compound & space group & system & method & remark & result & expt. \\
\hline
In$_2$Ga$_3$Sb$_5$ & #1 & V$_{\mathrm{Ga}}^{0}$ defect (site 2 of 3), 30-atom host supercell, chemical potentials taken from the elemental phases & r²SCAN & doubtful & formation enthalpy 2.29 eV & - \\
InGaSe2 & - & sheet & PBEsol+D3(BJ) & - & calculated band gap E$_g$ 1.39 eV & - \\
Cu$_4$Al & #166 & (10$\bar{1}$1) face, film thickness 9.2 Å & PBE+D2 & - & work function 4.25 eV & - \\
rocksalt indium(III) nitride & - & Se$_{\mathrm{N}}$ defect, 1 of 16 replaced & PBEsol & - & unit-cell parameter a 4.734 Å; mean distance between the dopant and its 6 nearest neighbours 2.569 Å; per-atom volume change ΔV/V$_0$ 5.748 % & - \\
zincblende indium(III) phosphide & #216 & (110) face, film thickness 10.5 Å & WC & doubtful: it includes the strain energy of another functional's geometry & E$_{surf}$ 0.67 J/m^2 & surface energy 0.86 J/m² (single crystal, (110) face, indentation bend fracture) \\
NaBiSSe & #160 & - & AM05 & - & mean atomic volume 25.7 Å³ per atom & - \\
TiVO$_4$ & #119 & (100) face, film thickness 5.7 Å & LDA & - & calculated band gap E$_g$ 0.00 eV & - \\
tungsten(VI) oxide & #123 & W$_{\mathrm{i}}^{0}$ defect, (001)-oriented, in-plane biaxial strain of -0.5%, supercell size 32 atoms & PBE & doubtful: the moment doesn't fit the electron count, so bands are partly filled on this k-mesh & total spin moment per cell 1.825 μ_B; highest spin magnetic moment among all atomic sites 1.929 μ_B & - \\
SnGeSb$_4$Se$_8$ & #12 & nanosheet, 1 layer thick & rVV10 & - & cleavage energy E$_{cl}$ 0.40 J/m^2 & - \\
PVC$_2$ & - & nanosheet & optB88-vdW & doubtful & CBM depth below vacuum 6.12 eV & - \\
BaSr3F8 & Pm-3m & neutral H interstitial, 24-atom cell & WC & - & total spin moment per cell 1 μ_B; highest spin magnetic moment among all atomic sites 0.495 μ_B & - \\
thorium dodecaboride & #225 & (001) face, film thickness 3.8 Å & r²SCAN & - & average nearest-neighbor distance 1.724 Å; film thickness (nucleus to nucleus) 1.983 Å; closest atom–atom distance 1.553 Å & - \\